Computed values

At the DFT-PBE level, BaPbSn2O6 [I-42m] (-1.5% biaxial strain in the (001) plane) shows a conduction-band effective mass of 0.48 mₑ.
At the DFT-PBE level, a 2D form of ZrSSe (+1% in-plane biaxial strain) shows a conduction-band effective mass of 0.44 mₑ.